{"compound": "Sc4Sb2PS", "space_group": "P2/m", "system": "neutral S-on-P antisite, 32-atom cell, from the pure elements", "method": "PET-OMAD-S (machine-learned potential)", "formation energy [eV]": -0.84}
{"compound": "Zn2Ta3N", "space_group": "P4132", "system": "Ta-site Hf, 1 in 12", "method": "r²SCAN", "ΔE_sub [eV]": -0.21}
{"compound": "TlSe-type InGaTe2", "space_group": "I4/mcm", "system": "Mn substituting for In, 1 in 8", "method": "r²SCAN", "total spin moment per cell [μ_B]": 5.926, "maximum atom-resolved spin moment [μ_B]": 5.216}
{"compound": "PdPt5Te12", "space_group": "C2/m", "method": "optB88-vdW", "average DOS within approximately ±0.4 eV of the Fermi level [states/eV per atom]": 0.394}
{"compound": "In2GaTe2Se", "space_group": "C2", "system": "Cl substituting for Se, 1 in 5", "method": "BEEF-vdW", "average DOS within approximately ±0.4 eV of the Fermi level [states/eV per atom]": 0.390}
{"compound": "Al2In2PSb3", "space_group": "Pm", "system": "neutral missing In atom (next to 1 P and 3 Sb), 32-atom cell", "method": "LDA", "computed energy gap between occupied and unoccupied states [eV]": 0.000}
{"compound": "AlCuIrTi(110) surface", "space_group": "F-43m", "system": "10.7 Å film", "method": "vdW-DF-cx", "WF [eV]": 4.11}
{"compound": "BaPdZnAl", "space_group": "R3m", "system": "(11-20) surface, 6.5 Å film", "method": "LDA", "WF [eV]": 2.64}